{"formula": "Ta at the Σ9 (114)[1-10] symmetric tilt grain boundary in fcc Rh", "case": "0.82 solute atoms per nm²", "xc": "PBEsol", "remark": "the same calculation in r2SCAN missed its lab check", "segregation energy from its most stable site in bulk Rh (negative if bound) (most stable site) [eV]": -0.48}
{"formula": "wurtzite GaN", "sg": "P63mc", "case": "Li on Ga's site next to Mn on Ga's site, in its lowest form at each charge", "xc": "HSE06", "remark": "not checked against measurements", "lowest principal value of the elastic dipole (positive if it expands the crystal) (charge -1, Fermi level at the valence band top) [eV]": -1.4, "middle principal value of the elastic dipole (positive if it expands the crystal) (charge -1, Fermi level at the valence band top) [eV]": -0.2, "highest principal value of the elastic dipole (positive if it expands the crystal) (charge -1, Fermi level at the valence band top) [eV]": 3.7}
{"formula": "regular near-interface Si–Si bond in SiO2/Si(001) model 2", "case": "1.9 Å into the Si from interface 1, total charge 0, reaction: Si-Si + NH3 → Si-NH2 + H-Si", "xc": "r²SCAN", "remark": "one path at one site in one model; an end point may not be fully relaxed; the path dips below its start; not checked against measurements", "energy of the initial state relative to the neutral site alone and NH3 in the gas [eV]": 0.07}
{"formula": "bare hexagonal La2O3(0001)", "case": "etch step *LaF + HF(g) → *LaF-F + H (on 1 O) (HF splitting its H-F bond; once the site has reacted with 1 HF), 1.20 nm² cell", "xc": "r2SCAN+rVV10", "remark": "charges from the smooth valence density", "total Bader charge of the atoms that came from the gas (with the products adsorbed) [e]": -0.13}
{"formula": "In-Zn-O in the amorphous phase (In:Zn at. ratio 1:1)", "case": "O atom (bonded to 3 In; to 3 In and 1 Zn without the defect; 2.98 Å from the defect) at an O vacancy with one H 2.2 Å away (charge -1; as H on metal; the missing O was bonded to 2 In and 1 Zn; the metals nearest to the vacant site are In at 1.6 Å, In at 1.8 Å, Zn at 2.3 Å, In at 3.2 Å and In at 3.3 Å)", "xc": "HSE06 on r2SCAN geometries", "remark": "such values missed their lab check; a learned potential made the glass; the structure isn't a minimum in HSE06; it may ionize in a larger cell; metals trap two of the electrons, and in HSE06 such forms are almost never as stable as charge +1", "quadrupole coupling C_Q of ¹⁷O [MHz]": 4.89}
{"formula": "aqueous Zn–Te oxidation reaction between H2O2 and the Zn(OH)(H2O)2–TeH molecular cluster model of ZnTe", "case": "3 extra explicit H2O, [etchant] = 1 M, multistep oxidation pathway", "xc": "ωB97M-V/SMD//B3LYP-D4", "remark": "this method missed its lab check; includes the metal's uptake of water; the metal may hold too few waters", "Gibbs energy of the reactant complex relative to the separated reactants (25 °C) [kJ/mol]": -2.6, "Gibbs energy of the first transition state relative to the separated reactants (Zn-O forms and H transfer, 25 °C) [kJ/mol]": 32.6, "Gibbs energy of the intermediate relative to the separated reactants (with the bond whole and a new group other than water on the metal, 25 °C) [kJ/mol]": 0.8, "Gibbs energy of the product complex relative to the separated reactants (25 °C) [kJ/mol]": -194.3}
{"formula": "In-Zn-O in the amorphous phase (In:Zn at. ratio 1:2)", "case": "Zn atom (bonded to 4 O; 3.50 Å from the defect) at an O vacancy holding one H (charge +1; as H on metal; the missing O was bonded to 2 In and 1 Zn; nearest metals Zn at 1.8 Å, In at 2.0 Å, In at 2.3 Å, In at 3.2 Å and Zn at 3.5 Å)", "xc": "HSE06 on r2SCAN geometries", "remark": "such values missed their lab check; a learned potential made the glass", "quadrupole coupling C_Q of ⁶⁷Zn [MHz]": -24.5}
{"formula": "SiO2/4H-SiC structure (polar faces) after nitridation", "case": "Si atom (bonded to 3 C at 1.87 to 1.90 Å; 3.2 Å from the defect's centre; 0.8 Å into the 4H-SiC from the interface at the Si face (0001) of 4H-SiC) at an O vacancy with added H (charge 0; spin moment 1 μB; 1.6 Å into the amorphous SiO2 from the interface at the Si face (0001) of 4H-SiC) in a stack", "xc": "HSE06 ΔSCF", "remark": "atoms' shifts narrowly missed their lab check; one small model of the interface; the mean of any spin-split line; a lower structure may be missing; the frozen core made Si's shifts 12% too large in test molecules", "core-level Si 2p binding-energy shift (relative to the same atom without the defect) [eV]": -0.68}
{"formula": "Zn and Ge co-doped wurtzite AlN (16.7% and 16.7% of cation sites, respectively)", "case": "zero pressure, single Al32Zn8Ge8N48 SQS realization, uniform (no nucleation or domain walls) switching through the layered hexagonal structure", "xc": "LDA", "remark": "the same calculation in r2SCAN+rVV10 missed its lab check; real films switch at far lower fields", "intrinsic coercive field from the path's steepest slope (forward) [MV/cm]": 35.8, "intrinsic coercive field from the path's steepest slope (backward) [MV/cm]": 35.1}
{"formula": "low-cristobalite SiO2(101) carrying 4.9 single (Q³) SiOH groups per 100 Å²", "case": "reaction O-B(OMe)2* + H2O → O-B(OH)(OMe)* + MeOH (co-reactant's ligand exchange; following O-H* + B(OMe)3 → O-B(OMe)2* + MeOH; the grafted B is bonded to one O of the surface), simulation cell of area 1.63 nm²", "xc": "r2SCAN+rVV10", "B-O distance at the transition state (a bond that the reaction forms) [Å]": 1.52, "H-O distance at the transition state (a bond that the reaction forms, shorter of two) [Å]": 1.16, "H-O distance at the transition state (a bond that the reaction forms, longer of two) [Å]": 1.27, "O-H distance at the transition state (a bond that the reaction breaks, shorter of two) [Å]": 1.15, "O-H distance at the transition state (a bond that the reaction breaks, longer of two) [Å]": 1.28, "B-O distance at the transition state (a bond that the reaction breaks) [Å]": 1.60}
{"formula": "bimolecular oxidative-addition reaction between CoH(PF3)3(g) and CH3CH2I(g) producing CoH(C2H5)I(PF3)3(g)", "xc": "ωB97X-D3(BJ)", "remark": "a species has a lower, rearranged form; the path may end in a higher isomer of the product; a species is a high-lying singlet, not what would really form", "C-I distance (broken bond, in the product) [Å]": 4.57, "C-I Mayer bond order (broken bond, in the product)": 0.05, "Co-C distance (new bond in the product) [Å]": 2.01, "Co-C Mayer bond order (new bond in the product)": 0.90, "Co-I distance (new bond in the product) [Å]": 2.56, "Co-I Mayer bond order (new bond in the product)": 0.82}
{"formula": "Mo((CH3)3CN)2Cl2 adsorbed on Mo(110) precovered with 9.1 CO per nm²", "case": "A = 1.75 nm²", "xc": "RPBE//rev-vdW-DF2", "remark": "the same calculation in rev-vdW-DF2 missed its lab check on clean surfaces; the surface itself rearranges; the layer rearranges into a higher form than its reference, and a lower one may exist; it may split as it lands; a ligand has nearly left the adsorbed molecule; an adsorbed state may be short-lived", "change in adsorption energy from the clean surface (positive if weaker) [eV]": 5.15}
{"formula": "gaseous BMe2(tBu)", "case": "name: (tert-butyl)dimethylborane", "xc": "CCSD(T)//ωB97X-D3(BJ)", "vertical ionization energy [eV]": 9.85, "adiabatic ionization energy [eV]": 8.85}
{"formula": "inward hopping of N at the Si termination of NbSi2(10-12)", "case": "adsorbed nitrogen at 4.9 atoms per nm² (5 per cell), only the most loosely bound atom leaving the adlayer, from its most favorable surface site to its most favorable site at most 2.15 Å below the surface", "xc": "BEEF-vdW on rescaled rev-vdW-DF2 geometries", "remark": "not checked against measurements", "overall barrier (without zero-point energy) [eV]": 1.09}
{"formula": "amorphous phase of In-Ga-Zn-O with 2:1:3 cation stoichiometry", "case": "O atom (bonded to 2 In and 1 Ga; 2.83 Å from the defect) at an O vacancy holding one H (charge -1; as H on metal; the missing O was bonded to 2 In and 2 Zn; nearest metals In at 1.4 Å, In at 2.3 Å, Zn at 2.4 Å, Zn at 3.1 Å and Zn at 3.1 Å)", "xc": "LAK on r2SCAN geometries", "remark": "such values missed their lab check; a learned potential made the glass; it may ionize in a larger cell; metals trap two of the electrons, and in HSE06 such forms are almost never as stable as charge +1", "quadrupole coupling C_Q of ¹⁷O [MHz]": 4.07}
{"formula": "bare Ru(0001)", "case": "band of the skeletal bend at N bonded to two C and two Ru (mixed with the Ru-C stretch of CH2 bonded to N and Ru; one mode per cell) at the reacting site after the step NMe2* → MeN=CH2* + H* (earlier: NMe2 is adsorbed alone), 1.0 nm² cell", "xc": "r2SCAN+rVV10", "remark": "such values missed their lab check in r2SCAN+rVV10; the product may have lower forms", "harmonic wavenumber [cm-1]": 581, "harmonic wavenumber with D in place of H [cm-1]": 502}